DFT results

Calculations on Ge-on-Al substitutional defect near the amorphous Al2O3/amorphous InGaZnO4 heterointerface (d = 0.5 Å from interface 2 into a-Al2O3, local coordination 4 × O) with r2SCAN (remark: one site in one model; shallow levels aren't counted) yield a stable charge across the gap of amorphous InGaZnO4 of 1 e.
With HSE06, we obtain for a regular Si atom (as a self-trapping site) near the interface of amorphous SiO2 on amorphous InGaZnO4 (d = 0.4 Å from interface 2 into a-SiO2, local coordination 4 × O) (remark: one site in one model; shallow levels aren't counted) a stable charge across the gap of amorphous InGaZnO4 of 0.00 e.
Calculations on a near-interface O vacancy with both H and F added, for a-HfO2 on a-InGaZnO4 (5.7 Å into the a-HfO2 from interface 1) with HISS (remark: one site in one model; shallow levels aren't counted) yield a stable charge across the gap of amorphous InGaZnO4 of 2 e.